Calculated properties

AuAgCaSr (Amm2) by DFT-r2SCAN => quadrupole coupling size (Au) 180 MHz, highest NQR line (Au) 90.4 MHz
AuZr (P4/nmm) by DFT-r2SCAN => quadrupole coupling size (Au) 228 MHz, highest NQR line (Au) 114 MHz